Relaxed structures from a DFT study of interstitial B at the Σ9 (221)[1-10] symmetric tilt grain boundary in CsCl-type NiAl; one B atom per 0.25 nm² of boundary, pulled along its normal at 0 K with the lateral lattice held, 56-site bicrystal 4.0 Å across at its narrowest with boundaries 14 Å apart

They can include metastable forms, forms that only their symmetry keeps from distorting, and reference structures, such as a clean host or a free molecule. Many lattices were held, and may come from another functional. Learned potentials proposed many of the starting structures, and made any amorphous part.

A periodic cell (28 Al, 2 B and 28 Ni atoms), relaxed in r2SCAN with the lattice held, which leaves a compressive stress of 6.9 GPa along z:
58
Lattice="4.0475 0 0 2.0238 6.0713 0 0 0 27.7123" pbc="T T T"
Al 3.871 4.091 0.261
Ni 1.863 0.255 1.24
Ni 3.835 1.909 1.156
Al 1.77 2.618 2.138
Al 5.911 5.669 2.325
Ni 3.728 4.175 2.705
Ni 3.944 1.823 3.704
Al 2.017 0.393 3.969
B 2.463 3.379 4.019
Ni 2.146 5.251 4.628
Al 4.318 3.791 5.11
Ni 2.171 2.265 5.562
Al 4.206 1.078 6.072
Ni 4.229 5.796 6.464
Al 2.222 4.431 6.953
Ni 4.252 3.126 7.443
Al 2.201 1.747 7.913
Ni 0.161 0.366 8.415
Al 4.217 5.113 8.806
Ni 2.191 3.792 9.316
Al 4.214 2.361 9.776
Ni 2.18 1.008 10.17
Al 2.187 5.811 10.883
Ni 4.213 4.344 11.049
Al 2.196 3.039 11.621
Ni 4.224 1.942 12.239
Ni 2.193 0.338 12.442
Al 4.22 4.079 13.413
Al 2.191 6.024 13.59
Al 2.193 1.985 14.117
Ni 2.228 4.167 15.012
Ni 4.201 5.821 15.096
Al 4.293 3.457 15.994
Al 0.152 0.406 16.181
Ni 2.337 1.9 16.561
Ni 2.118 4.252 17.56
Al 4.046 5.683 17.825
B 3.6 2.697 17.875
Ni 3.917 0.824 18.484
Al 1.746 2.285 18.966
Ni 3.892 3.811 19.418
Al 1.858 4.998 19.928
Ni 1.834 0.28 20.32
Al 3.841 1.645 20.809
Ni 1.812 2.95 21.299
Al 3.862 4.328 21.769
Ni 5.902 5.71 22.271
Al 1.847 0.963 22.662
Ni 3.872 2.284 23.172
Al 1.849 3.715 23.632
Ni 3.882 5.068 24.026
Al 3.876 0.265 24.739
Ni 1.85 1.732 24.906
Al 3.867 3.037 25.477
Ni 1.839 4.134 26.095
Ni 3.87 5.738 26.298
Al 1.843 1.998 27.27
Al 3.872 0.053 27.446

A periodic cell (28 Al, 2 B and 28 Ni atoms), relaxed in r2SCAN with the lattice held, which leaves a tensile stress of 1.3 GPa along z:
58
Lattice="4.0475 0 0 2.0238 6.0713 0 0 0 28.5436" pbc="T T T"
Al 3.894 4 0.25
Ni 1.889 0.16 1.243
Ni 3.866 1.827 1.198
Al 1.805 2.52 2.189
Al 1.891 5.651 2.425
Ni 3.734 4.107 2.785
Ni 3.98 1.784 3.839
Al 2.04 0.351 4.14
B 2.447 3.305 4.1
Ni 2.155 5.18 4.777
Al 4.279 3.763 5.28
Ni 2.175 2.28 5.734
Al 4.201 1.048 6.255
Ni 4.216 5.771 6.676
Al 2.201 4.42 7.18
Ni 4.23 3.102 7.665
Al 2.183 1.737 8.146
Ni 0.141 0.368 8.663
Al 4.195 5.097 9.064
Ni 2.168 3.795 9.593
Al 4.193 2.371 10.062
Ni 2.163 0.991 10.447
Al 2.166 5.843 11.232
Ni 4.19 4.379 11.371
Al 2.171 3.031 11.914
Ni 4.198 2.005 12.619
Ni 2.168 0.398 12.798
Al 4.193 4.147 13.804
Al 0.142 0.045 14.024
Al 2.17 2.07 14.521
Ni 2.198 4.244 15.469
Ni 4.175 5.911 15.514
Al 4.258 3.55 16.46
Al 4.172 0.42 16.697
Ni 2.329 1.964 17.056
Ni 2.083 4.287 18.111
B 3.617 2.765 18.372
Al 4.023 5.719 18.412
Ni 3.908 0.89 19.05
Al 1.785 2.307 19.553
Ni 3.889 3.79 20.006
Al 1.863 5.022 20.528
Ni 1.848 0.299 20.948
Al 3.863 1.65 21.453
Ni 1.834 2.968 21.938
Al 3.881 4.333 22.419
Ni 5.923 5.702 22.936
Al 1.869 0.973 23.337
Ni 3.896 2.275 23.866
Al 1.871 3.7 24.335
Ni 3.901 5.079 24.721
Al 3.899 0.228 25.505
Ni 1.875 1.691 25.645
Al 3.893 3.039 26.187
Ni 1.866 4.066 26.892
Ni 3.896 5.673 27.072
Al 1.87 1.924 28.077
Al 5.922 6.026 28.296

A periodic cell (28 Al, 2 B and 28 Ni atoms), relaxed in r2SCAN with the lattice held, which leaves a tensile stress of 7.8 GPa along z:
58
Lattice="4.0475 0 0 2.0238 6.0713 0 0 0 29.375" pbc="T T T"
Al 3.905 3.948 0.227
Ni 1.902 0.099 1.23
Ni 3.885 1.789 1.229
Al 1.827 2.44 2.264
Al 1.905 5.67 2.513
Ni 3.712 4.064 2.87
Ni 4.019 1.757 3.985
B 2.446 3.24 4.208
Al 2.065 0.327 4.336
Ni 2.161 5.126 4.908
Al 4.26 3.743 5.454
Ni 2.182 2.296 5.915
Al 4.202 1.02 6.445
Ni 4.213 5.747 6.895
Al 2.194 4.406 7.403
Ni 4.224 3.077 7.886
Al 2.179 1.721 8.384
Ni 0.136 0.358 8.908
Al 4.19 5.074 9.324
Ni 2.161 3.782 9.871
Al 4.188 2.366 10.343
Ni 2.161 0.965 10.725
Al 2.16 5.861 11.58
Ni 4.183 4.393 11.689
Al 2.162 3.011 12.209
Ni 4.188 2.05 13.007
Ni 2.159 0.43 13.15
Al 4.185 4.189 14.2
Al 0.133 0.109 14.448
Al 2.164 2.132 14.913
Ni 2.184 4.291 15.913
Ni 4.167 5.982 15.915
Al 4.242 3.641 16.948
Al 4.164 0.411 17.197
Ni 2.357 2.017 17.553
Ni 2.05 4.324 18.668
B 3.622 2.841 18.892
Al 4.003 5.754 19.019
Ni 3.907 0.955 19.591
Al 1.808 2.339 20.138
Ni 3.886 3.786 20.598
Al 1.866 5.061 21.128
Ni 1.855 0.334 21.578
Al 3.874 1.675 22.087
Ni 1.845 3.004 22.569
Al 3.89 4.36 23.067
Ni 5.932 5.723 23.591
Al 1.879 1.007 24.008
Ni 3.907 2.298 24.555
Al 1.881 3.715 25.028
Ni 3.907 5.116 25.409
Al 3.908 0.22 26.265
Ni 1.885 1.687 26.374
Al 3.906 3.071 26.894
Ni 1.881 4.03 27.694
Ni 3.909 5.65 27.836
Al 1.884 1.892 28.887
Al 5.936 5.972 29.136

A periodic cell (28 Al, 2 B and 28 Ni atoms), relaxed in r2SCAN with the lattice held, which leaves a tensile stress of 12.6 GPa along z:
58
Lattice="4.0475 0 0 2.0238 6.0713 0 0 0 30.2064" pbc="T T T"
Al 3.909 3.915 0.189
Ni 1.91 0.059 1.197
Ni 3.898 1.776 1.239
Al 1.845 2.347 2.351
Al 1.918 5.721 2.587
Ni 3.658 4.022 2.955
Ni 4.078 1.747 4.151
B 2.447 3.175 4.328
Al 2.103 0.326 4.558
Ni 2.172 5.089 5
Al 4.251 3.74 5.631
Ni 2.192 2.32 6.101
Al 4.209 1 6.633
Ni 4.217 5.735 7.125
Al 2.195 4.396 7.622
Ni 4.223 3.062 8.102
Al 2.179 1.709 8.622
Ni 0.137 0.348 9.141
Al 4.19 5.053 9.582
Ni 2.161 3.764 10.148
Al 4.187 2.355 10.613
Ni 2.162 0.939 11.001
Al 2.16 5.871 11.92
Ni 4.182 4.396 11.995
Al 2.16 2.984 12.503
Ni 4.184 2.078 13.392
Ni 2.157 0.441 13.496
Al 4.184 4.209 14.592
Al 0.13 0.145 14.859
Al 2.163 2.168 15.292
Ni 2.175 4.307 16.341
Ni 4.163 6.025 16.299
Al 4.228 3.737 17.454
Al 4.155 0.361 17.689
Ni 2.415 2.062 18.057
Ni 1.995 4.336 19.253
B 3.627 2.907 19.431
Al 3.97 5.756 19.66
Ni 3.901 0.993 20.103
Al 1.822 2.342 20.733
Ni 3.881 3.762 21.204
Al 1.864 5.082 21.736
Ni 1.856 0.347 22.228
Al 3.879 1.686 22.726
Ni 1.85 3.02 23.205
Al 3.894 4.373 23.725
Ni 5.936 5.733 24.245
Al 1.883 1.028 24.685
Ni 3.912 2.318 25.251
Al 1.886 3.727 25.717
Ni 3.91 5.142 26.105
Al 3.913 0.211 27.023
Ni 1.891 1.686 27.099
Al 3.913 3.098 27.607
Ni 1.889 4.005 28.496
Ni 3.916 5.642 28.6
Al 1.889 1.874 29.696
Al 5.942 5.938 29.963

A periodic cell (28 Al, 2 B and 28 Ni atoms), relaxed in r2SCAN with the lattice held, which leaves a tensile stress of 15.7 GPa along z:
58
Lattice="4.0475 0 0 2.0238 6.0713 0 0 0 31.0378" pbc="T T T"
Al 3.895 3.881 0.131
Ni 1.9 0.025 1.149
Ni 3.882 1.758 1.223
Al 1.826 2.232 2.434
Al 1.936 5.769 2.65
Ni 3.561 3.918 3.008
Ni 4.177 1.737 4.354
B 2.444 3.079 4.451
Al 2.167 0.347 4.814
Ni 2.207 5.044 5.049
Al 4.256 3.754 5.813
Ni 2.215 2.358 6.307
Al 4.231 0.987 6.834
Ni 4.233 5.737 7.391
Al 2.211 4.393 7.857
Ni 4.238 3.057 8.32
Al 2.197 1.711 8.876
Ni 0.158 0.348 9.38
Al 4.21 5.042 9.848
Ni 2.182 3.755 10.438
Al 4.208 2.351 10.883
Ni 2.184 0.923 11.281
Ni 4.204 4.403 12.292
Al 2.181 5.887 12.262
Al 2.18 2.967 12.804
Ni 2.176 0.451 13.837
Ni 4.203 2.104 13.765
Al 4.207 4.229 14.969
Al 0.149 0.179 15.253
Al 2.186 2.201 15.649
Ni 2.2 4.325 16.739
Ni 4.182 6.058 16.666
Al 4.257 3.852 17.952
Al 4.145 0.312 18.168
Ni 2.523 2.167 18.525
Ni 1.902 4.344 19.874
B 3.64 3.005 19.969
Al 3.914 5.734 20.334
Ni 3.875 1.039 20.566
Al 1.827 2.328 21.332
Ni 3.867 3.723 21.825
Al 1.85 5.096 22.353
Ni 1.847 0.345 22.912
Al 3.87 1.688 23.376
Ni 1.843 3.024 23.839
Al 3.883 4.371 24.395
Ni 5.922 5.734 24.9
Al 1.87 1.04 25.368
Ni 3.899 2.327 25.957
Al 1.872 3.731 26.404
Ni 3.896 5.159 26.8
Al 3.899 0.194 27.782
Ni 1.877 1.678 27.813
Al 3.9 3.116 28.324
Ni 1.877 3.977 29.286
Ni 3.904 5.631 29.357
Al 1.874 1.853 30.49
Al 5.931 5.903 30.774

A periodic cell (28 Al, 2 B and 28 Ni atoms), relaxed in r2SCAN with the lattice held, which leaves a tensile stress of 17.8 GPa along z:
58
Lattice="4.0475 0 0 2.0238 6.0713 0 0 0 31.8691" pbc="T T T"
Al 3.842 3.831 0.059
Ni 3.878 6.059 1.102
Ni 3.816 1.712 1.194
Al 1.743 2.142 2.491
Al 1.955 5.761 2.694
Ni 3.47 3.755 3.05
Ni 4.289 1.725 4.575
B 2.443 2.942 4.565
Al 2.243 0.339 5.058
Ni 2.25 4.958 5.062
Al 4.281 3.765 6.024
Ni 2.259 2.376 6.499
Al 4.278 0.975 7.052
Ni 4.274 5.747 7.691
Al 2.252 4.389 8.104
Ni 4.278 3.058 8.551
Al 2.243 1.725 9.141
Ni 0.209 0.355 9.622
Al 4.26 5.036 10.127
Ni 2.232 3.754 10.736
Al 4.257 2.353 11.161
Ni 2.232 0.918 11.566
Ni 4.254 4.42 12.592
Al 2.23 5.914 12.612
Al 2.229 2.962 13.109
Ni 4.252 2.145 14.139
Ni 2.224 0.475 14.18
Al 4.254 4.265 15.338
Al 0.192 0.225 15.635
Al 2.235 2.25 15.998
Ni 2.199 0.022 17.04
Ni 2.261 4.368 17.13
Al 4.334 3.937 18.425
Al 4.123 0.32 18.629
Ni 2.607 2.323 18.985
B 3.635 3.136 20.497
Ni 1.788 4.354 20.507
Ni 3.828 1.119 20.996
Al 3.835 5.74 20.989
Al 1.796 2.314 21.954
Ni 3.818 3.702 22.429
Al 1.8 5.104 22.983
Ni 1.803 0.332 23.621
Al 3.826 1.691 24.034
Ni 1.8 3.021 24.481
Al 3.835 4.356 25.071
Ni 5.869 5.725 25.552
Al 1.818 1.044 26.057
Ni 3.845 2.327 26.665
Al 1.82 3.727 27.092
Ni 3.844 5.163 27.495
Al 3.847 0.167 28.542
Ni 1.822 1.662 28.522
Al 3.848 3.119 29.039
Ni 1.824 3.936 30.069
Ni 3.853 5.606 30.11
Al 1.823 1.816 31.27
Al 5.885 5.856 31.567

A periodic cell (28 Al, 2 B and 28 Ni atoms), relaxed in r2SCAN with the lattice held, which leaves a tensile stress of 15.9 GPa along z:
58
Lattice="4.0475 0 0 2.0238 6.0713 0 0 0 32.7005" pbc="T T T"
Al 3.601 3.569 0.003
Ni 3.589 1.41 1.05
Ni 3.61 5.815 0.997
Al 1.523 1.985 2.435
Al 5.634 5.254 2.379
Ni 3.489 3.4 2.87
B 2.647 2.506 4.521
Ni 1.641 4.22 4.511
Ni 4.598 2.032 4.952
Al 2.719 0.336 5.35
Ni 2.503 2.478 6.594
Al 4.468 3.981 6.578
Al 0.478 1.291 7.48
Ni 4.504 6.027 8.083
Al 2.481 4.653 8.508
Ni 4.508 3.376 9.072
Al 2.483 2.017 9.506
Ni 0.455 0.665 9.99
Al 4.507 5.359 10.535
Ni 2.487 4.047 11.081
Al 4.511 2.647 11.56
Ni 2.489 1.232 11.943
Al 0.463 0.112 12.921
Ni 4.513 4.704 12.96
Al 2.484 3.277 13.475
Ni 4.505 2.412 14.432
Ni 2.48 0.76 14.498
Al 4.505 4.522 15.642
Al 0.456 0.474 15.888
Al 2.483 2.502 16.352
Ni 2.475 0.256 17.347
Ni 2.496 4.661 17.4
Al 0.451 0.816 18.728
Al 4.562 4.086 18.785
Ni 2.595 2.671 19.22
Ni 4.446 1.852 20.859
B 3.438 3.565 20.871
Ni 1.487 4.04 21.303
Al 3.365 5.736 21.7
Al 1.616 2.091 22.929
Ni 3.581 3.594 22.945
Al 5.606 4.781 23.831
Ni 1.58 0.045 24.433
Al 3.603 1.419 24.859
Ni 1.576 2.696 25.424
Al 3.601 4.056 25.857
Ni 5.628 5.407 26.342
Al 1.577 0.713 26.886
Ni 3.597 2.025 27.432
Al 1.573 3.425 27.911
Ni 3.595 4.84 28.294
Ni 1.572 1.368 29.311
Al 5.621 5.959 29.272
Al 3.601 2.794 29.826
Ni 1.579 3.66 30.783
Ni 3.604 5.312 30.849
Al 1.579 1.55 31.993
Al 5.628 5.597 32.239

A periodic cell (28 Al, 2 B and 28 Ni atoms), relaxed in r2SCAN with the lattice held, which leaves a tensile stress of 18.1 GPa along z:
58
Lattice="4.0475 0 0 2.0238 6.0713 0 0 0 33.5319" pbc="T T T"
Ni 3.563 5.758 0.993
Ni 3.54 1.359 1.057
Al 5.592 5.181 2.401
Al 1.47 1.927 2.485
Ni 3.431 3.322 2.959
B 2.631 2.492 4.647
Ni 1.59 4.197 4.598
Ni 4.587 2.036 5.113
Al 2.748 0.322 5.525
Ni 2.523 2.464 6.722
Al 4.519 3.982 6.79
Al 0.501 1.316 7.699
Ni 4.533 6.035 8.319
Al 2.517 4.67 8.762
Ni 4.545 3.395 9.334
Al 2.518 2.031 9.771
Ni 0.491 0.693 10.226
Al 4.543 5.38 10.805
Ni 2.523 4.059 11.36
Al 4.548 2.667 11.84
Ni 2.526 1.243 12.235
Al 0.5 0.16 13.289
Ni 4.549 4.739 13.26
Al 2.521 3.289 13.774
Ni 2.519 0.803 14.845
Ni 4.544 2.474 14.818
Al 4.544 4.582 16.026
Al 0.495 0.535 16.286
Al 2.522 2.569 16.701
Ni 2.514 0.319 17.758
Ni 2.537 4.718 17.823
Al 0.484 0.896 19.167
Al 4.607 4.15 19.252
Ni 2.647 2.756 19.725
Ni 4.487 1.88 21.365
B 3.446 3.586 21.413
Ni 1.49 4.042 21.88
Al 3.329 5.755 22.292
Ni 3.555 3.613 23.489
Al 1.559 2.095 23.557
Al 5.576 4.761 24.466
Ni 1.544 0.04 25.086
Al 3.56 1.406 25.528
Ni 1.531 2.68 26.101
Al 3.558 4.045 26.538
Ni 5.585 5.383 26.993
Al 1.533 0.697 27.572
Ni 3.553 2.018 28.127
Al 1.529 3.41 28.607
Ni 3.551 4.834 29.002
Ni 1.528 1.338 30.027
Al 5.577 5.917 30.055
Al 3.556 2.788 30.541
Ni 1.533 3.604 31.584
Ni 3.558 5.274 31.611
Al 1.532 1.495 32.792
Al 5.582 5.542 33.052
Al 3.554 3.508 33.468

A periodic cell (28 Al, 2 B and 28 Ni atoms), relaxed in r2SCAN with the lattice held, which leaves a tensile stress of 18.7 GPa along z:
58
Lattice="4.0475 0 0 2.0238 6.0713 0 0 0 34.3632" pbc="T T T"
Ni 3.512 5.71 0.921
Ni 3.479 1.323 1.002
Al 1.413 1.935 2.317
Al 5.563 5.145 2.398
Ni 3.334 3.233 3.111
Ni 1.505 4.215 4.683
B 2.676 2.611 4.917
Ni 4.597 2.116 5.428
Al 2.816 0.376 5.79
Ni 2.557 2.508 6.991
Al 4.579 4.037 7.043
Al 0.546 1.36 7.971
Ni 4.585 6.069 8.584
Al 2.57 4.707 9.035
Ni 4.6 3.43 9.603
Al 2.573 2.067 10.056
Ni 0.549 0.731 10.494
Al 4.599 5.417 11.085
Ni 2.58 4.097 11.646
Al 4.605 2.704 12.121
Ni 2.582 1.274 12.527
Al 0.557 0.21 13.618
Ni 4.606 4.782 13.555
Al 2.581 3.321 14.061
Ni 4.604 2.527 15.146
Ni 2.578 0.846 15.163
Al 4.603 4.641 16.352
Al 0.553 0.598 16.64
Al 2.583 2.636 16.977
Ni 2.571 0.378 18.099
Ni 2.604 4.764 18.18
Al 4.671 4.15 19.49
Al 0.52 0.941 19.577
Ni 2.752 2.852 20.294
Ni 4.582 1.869 21.865
B 3.406 3.469 22.104
Ni 1.486 3.967 22.614
Al 3.266 5.708 22.975
Al 1.504 2.048 24.227
Ni 3.526 3.576 24.177
Al 5.536 4.726 25.155
Ni 1.497 0.017 25.768
Al 3.512 1.38 26.218
Ni 1.482 2.656 26.786
Al 3.509 4.02 27.24
Ni 5.533 5.356 27.677
Al 1.483 0.67 28.268
Ni 3.502 1.99 28.829
Al 1.477 3.383 29.305
Ni 3.5 4.813 29.711
Ni 1.477 1.304 30.739
Al 5.525 5.876 30.802
Al 3.502 2.766 31.245
Ni 1.478 3.56 32.331
Ni 3.505 5.241 32.347
Al 1.48 1.446 33.537
Al 5.53 5.49 33.824
Al 3.5 3.452 34.163

A periodic cell (28 Al, 2 B and 28 Ni atoms), relaxed in r2SCAN with the lattice held, which leaves a tensile stress of 17.9 GPa along z:
58
Lattice="4.0475 0 0 2.0238 6.0713 0 0 0 34.7789" pbc="T T T"
Ni 3.441 5.488 0.832
Ni 3.408 1.109 0.904
Al 1.354 1.771 2.069
Al 5.5 4.993 2.379
Ni 3.091 3.155 3.165
Ni 1.618 4.423 4.871
B 2.706 2.798 5.13
Ni 4.64 2.356 5.652
Al 2.872 0.623 6.026
Ni 2.608 2.768 7.217
Al 4.635 4.287 7.205
Al 0.607 1.596 8.152
Ni 2.624 0.246 8.743
Al 2.631 4.951 9.191
Ni 4.663 3.667 9.733
Al 2.637 2.31 10.212
Ni 0.616 0.966 10.667
Al 4.665 5.652 11.232
Ni 2.646 4.345 11.798
Al 4.67 2.947 12.263
Ni 2.646 1.517 12.668
Al 0.622 0.444 13.738
Ni 4.671 5.018 13.697
Al 2.646 3.559 14.191
Ni 2.643 1.076 15.291
Ni 4.669 2.753 15.257
Al 4.666 4.879 16.445
Al 0.614 0.836 16.77
Al 2.645 2.871 17.061
Ni 2.628 0.603 18.212
Ni 2.659 4.983 18.285
Al 4.711 4.321 19.447
Al 0.569 1.096 19.763
Ni 2.992 2.93 20.567
Ni 4.464 1.662 22.264
B 3.372 3.283 22.534
Ni 1.436 3.727 23.055
Al 3.205 5.46 23.427
Al 1.439 1.799 24.605
Ni 3.467 3.317 24.621
Al 5.467 4.492 25.553
Ni 3.449 5.843 26.144
Al 3.441 1.138 26.592
Ni 1.41 2.423 27.133
Al 3.435 3.779 27.614
Ni 5.456 5.123 28.068
Al 1.407 0.437 28.633
Ni 3.425 1.744 29.2
Al 1.401 3.143 29.664
Ni 3.425 4.573 30.07
Ni 1.4 1.072 31.099
Al 5.449 5.647 31.137
Al 3.425 2.53 31.592
Ni 1.401 3.339 32.656
Ni 3.427 5.014 32.691
Al 1.403 1.213 33.845
Al 5.455 5.256 34.169
Al 3.423 3.221 34.464

A periodic cell (28 Al, 2 B and 28 Ni atoms), relaxed in r2SCAN with the lattice held, which leaves a tensile stress of 18.0 GPa along z:
58
Lattice="4.0475 0 0 2.0238 6.0713 0 0 0 34.5711" pbc="T T T"
Ni 3.374 1.126 0.939
Ni 3.414 5.503 0.872
Al 1.317 1.787 2.115
Al 5.477 5.002 2.397
Ni 3.145 3.151 3.076
Ni 1.692 4.405 4.841
B 2.757 2.753 5.027
Ni 4.686 2.326 5.547
Al 2.932 0.582 5.937
Ni 2.65 2.734 7.104
Al 4.674 4.256 7.136
Al 0.648 1.583 8.075
Ni 2.664 0.23 8.668
Al 2.671 4.937 9.118
Ni 4.701 3.656 9.672
Al 2.677 2.296 10.137
Ni 0.656 0.955 10.593
Al 4.705 5.641 11.16
Ni 2.686 4.329 11.721
Al 4.71 2.933 12.194
Ni 2.686 1.504 12.597
Ni 4.712 5.005 13.625
Al 0.662 0.43 13.665
Al 2.686 3.547 14.121
Ni 2.681 1.065 15.217
Ni 4.709 2.738 15.184
Al 4.706 4.864 16.372
Al 0.653 0.818 16.693
Al 2.686 2.85 17.004
Ni 2.666 0.589 18.138
Ni 2.706 4.965 18.207
Al 4.762 4.304 19.381
Al 0.601 1.089 19.672
Ni 2.948 2.94 20.372
Ni 4.402 1.68 22.128
B 3.328 3.325 22.33
Ni 1.399 3.756 22.853
Al 3.154 5.499 23.238
Al 1.408 1.827 24.436
Ni 3.434 3.348 24.406
Al 5.435 4.504 25.376
Ni 3.419 5.857 25.97
Al 3.412 1.151 26.42
Ni 1.382 2.433 26.973
Al 3.406 3.793 27.44
Ni 5.427 5.133 27.895
Al 1.378 0.448 28.463
Ni 3.397 1.761 29.025
Al 1.373 3.157 29.497
Ni 3.397 4.585 29.899
Ni 1.371 1.086 30.927
Al 5.42 5.661 30.967
Al 3.396 2.543 31.426
Ni 1.373 3.353 32.489
Ni 3.4 5.026 32.519
Al 1.375 1.228 33.675
Al 5.428 5.275 33.995
Al 3.394 3.243 34.313

A periodic cell (28 Al, 2 B and 28 Ni atoms), relaxed in PBEsol with the lattice held, which leaves a compressive stress of 6.6 GPa along z:
58
Lattice="4.0488 0 0 2.0244 6.0731 0 0 0 27.7206" pbc="T T T"
Al 3.85 4.093 0.257
Ni 1.843 0.259 1.241
Ni 3.814 1.906 1.162
Al 1.747 2.638 2.142
Al 5.894 5.655 2.316
Ni 3.715 4.175 2.697
Ni 3.935 1.815 3.697
Al 2.016 0.393 3.96
B 2.49 3.365 4.029
Ni 2.159 5.246 4.618
Al 4.353 3.777 5.092
Ni 2.193 2.245 5.569
Al 4.228 1.062 6.07
Ni 4.254 5.782 6.45
Al 2.25 4.418 6.942
Ni 4.281 3.112 7.43
Al 2.226 1.733 7.912
Ni 0.185 0.349 8.417
Al 4.242 5.098 8.796
Ni 2.215 3.784 9.31
Al 4.239 2.349 9.771
Ni 2.205 0.988 10.161
Al 2.211 5.804 10.886
Ni 4.237 4.336 11.048
Al 2.22 3.022 11.61
Ni 4.25 1.939 12.247
Ni 2.217 0.333 12.436
Al 4.245 4.077 13.415
Al 2.215 6.023 13.592
Al 2.218 1.981 14.118
Ni 2.254 4.168 15.022
Ni 4.225 5.815 15.101
Al 4.321 3.437 16.002
Al 0.174 0.42 16.177
Ni 2.352 1.899 16.558
Ni 2.134 4.259 17.557
Al 4.052 5.681 17.821
B 3.579 2.709 17.889
Ni 3.909 0.828 18.478
Al 1.715 2.297 18.953
Ni 3.876 3.828 19.429
Al 1.841 5.012 19.93
Ni 1.814 0.292 20.311
Al 3.818 1.656 20.803
Ni 1.787 2.962 21.29
Al 3.842 4.341 21.772
Ni 5.883 5.725 22.277
Al 1.826 0.976 22.657
Ni 3.853 2.29 23.17
Al 1.829 3.726 23.631
Ni 3.864 5.086 24.021
Al 3.857 0.27 24.746
Ni 1.831 1.739 24.908
Al 3.848 3.052 25.471
Ni 1.818 4.135 26.107
Ni 3.851 5.741 26.296
Al 1.822 1.997 27.275
Al 3.853 0.051 27.452

A periodic cell (28 Al, 2 B and 28 Ni atoms), relaxed in PBEsol with the lattice held, which leaves a tensile stress of 1.4 GPa along z:
58
Lattice="4.0488 0 0 2.0244 6.0731 0 0 0 28.5522" pbc="T T T"
Al 3.873 4.012 0.252
Ni 1.868 0.174 1.245
Ni 3.842 1.831 1.203
Al 1.779 2.555 2.186
Al 5.919 5.643 2.418
Ni 3.724 4.117 2.777
Ni 3.967 1.789 3.829
Al 2.037 0.363 4.135
B 2.466 3.304 4.107
Ni 2.167 5.186 4.77
Al 4.305 3.762 5.265
Ni 2.19 2.274 5.74
Al 4.216 1.044 6.254
Ni 4.233 5.768 6.665
Al 2.219 4.419 7.175
Ni 4.251 3.099 7.652
Al 2.198 1.734 8.146
Ni 0.153 0.362 8.667
Al 4.209 5.092 9.059
Ni 2.18 3.796 9.592
Al 4.207 2.368 10.06
Ni 2.177 0.981 10.439
Al 2.178 5.845 11.239
Ni 4.202 4.378 11.372
Al 2.184 3.026 11.912
Ni 4.212 2.01 12.632
Ni 2.18 0.403 12.793
Al 4.207 4.153 13.805
Al 0.153 0.046 14.025
Al 2.184 2.069 14.528
Ni 2.214 4.25 15.479
Ni 4.189 5.906 15.521
Al 4.277 3.526 16.462
Al 4.187 0.438 16.694
Ni 2.332 1.963 17.054
Ni 2.09 4.291 18.105
B 3.591 2.776 18.384
Al 4.02 5.717 18.41
Ni 3.891 0.894 19.046
Al 1.752 2.318 19.541
Ni 3.867 3.807 20.015
Al 1.841 5.037 20.531
Ni 1.824 0.312 20.941
Al 3.838 1.661 21.451
Ni 1.807 2.98 21.928
Al 3.858 4.347 22.421
Ni 5.903 5.718 22.944
Al 1.846 0.989 23.335
Ni 3.875 2.285 23.868
Al 1.85 3.712 24.336
Ni 3.88 5.1 24.715
Al 3.878 0.235 25.515
Ni 1.854 1.702 25.648
Al 3.873 3.055 26.187
Ni 1.846 4.07 26.908
Ni 3.876 5.678 27.069
Al 1.85 1.928 28.081
Al 5.903 6.034 28.302

A periodic cell (28 Al, 2 B and 28 Ni atoms), relaxed in PBEsol with the lattice held, which leaves a tensile stress of 7.7 GPa along z:
58
Lattice="4.0488 0 0 2.0244 6.0731 0 0 0 29.3838" pbc="T T T"
Al 3.883 3.953 0.237
Ni 1.879 0.11 1.233
Ni 3.86 1.783 1.233
Al 1.8 2.48 2.253
Al 5.931 5.649 2.503
Ni 3.712 4.07 2.859
Ni 4.001 1.762 3.967
B 2.463 3.244 4.209
Al 2.062 0.341 4.327
Ni 2.172 5.135 4.898
Al 4.284 3.743 5.435
Ni 2.199 2.293 5.915
Al 4.216 1.019 6.439
Ni 4.228 5.747 6.881
Al 2.21 4.408 7.398
Ni 4.241 3.078 7.868
Al 2.191 1.72 8.38
Ni 0.146 0.357 8.909
Al 4.201 5.071 9.319
Ni 2.17 3.782 9.871
Al 4.198 2.365 10.339
Ni 2.171 0.958 10.716
Al 2.169 5.863 11.586
Ni 4.193 4.392 11.689
Al 2.172 3.007 12.212
Ni 4.198 2.051 13.02
Ni 2.168 0.435 13.143
Al 4.194 4.192 14.197
Al 0.141 0.103 14.447
Al 2.174 2.123 14.929
Ni 2.197 4.292 15.925
Ni 4.177 5.966 15.924
Al 4.257 3.596 16.946
Al 4.174 0.426 17.195
Ni 2.345 2.005 17.551
Ni 2.056 4.313 18.659
B 3.594 2.832 18.902
Al 3.994 5.735 19.019
Ni 3.885 0.941 19.59
Al 1.772 2.332 20.128
Ni 3.857 3.784 20.607
Al 1.84 5.057 21.132
Ni 1.828 0.329 21.574
Al 3.847 1.668 22.09
Ni 1.815 2.998 22.56
Al 3.865 4.356 23.072
Ni 5.91 5.72 23.601
Al 1.856 1.005 24.011
Ni 3.887 2.294 24.563
Al 1.859 3.712 25.031
Ni 3.886 5.118 25.409
Al 3.887 0.213 26.278
Ni 1.865 1.684 26.381
Al 3.885 3.069 26.904
Ni 1.859 4.025 27.712
Ni 3.888 5.64 27.836
Al 1.863 1.884 28.889
Al 5.915 5.973 29.14
